Calculated properties

Calculations on an In atom (with a share of the trapped electrons; neighbours O at 2.13, 2.16, 2.16 and 2.37 Å; nearest metal Zn at 2.58 Å; 4.56 Å from the defect) at interstitial H (charge -1; as a hydroxyl; nearest metals Ga at 2.5 Å, Ga at 2.5 Å, Zn at 2.6 Å, Zn at 3.0 Å and In at 3.3 Å) in glassy InGaZnO4 with r2SCAN (remark: such values missed their lab check, which had only other elements; a learned potential made the glass; it may ionize in a larger cell; metals trap two of the electrons, and in HSE06 such forms are almost never as stable as charge +1; includes a lasting rearrangement of the glass) yield a ¹¹⁵In nuclear quadrupole coupling constant (C_Q) of -242 MHz and a η (EFG) of 0.83. With transition-state theory on r²SCAN+rVV10, we obtain for the reaction [C2H3O2]* + Ru(cymene)(chd) → [C2H3O2]Ru(cymene)* + chd (Ru(cymene)(chd) = (1,3-cyclohexadiene)(p-cymene)ruthenium) at a full inhibitor layer of acetic acid (bound by AcOH + OH* → C2H3O2* + H2O; 0.7 per nm²) on methyl-functionalized amorphous SiO2 (model of SiOCH) with 2.8 Si-CH3/nm² and 1.4 OH/nm² (1.45 nm² supercell, gas pressure 10 Pa) (remark: not checked against measurements; from a constrained structure, not a true saddle; one patch of a glass that a learned potential made; the constraint may raise the top; the slab may have a lower form; the true top may be higher; with estimated vibrations) a log10 of the site-normalized net reaction rate in s⁻¹ at 150 °C, with competing channels neglected of -34.2, a log10 of the site-normalized net reaction rate in s⁻¹ at 250 °C, with competing channels neglected of -28.2 and a log10 of the site-normalized net reaction rate in s⁻¹ at 350 °C, with competing channels neglected of -24.2.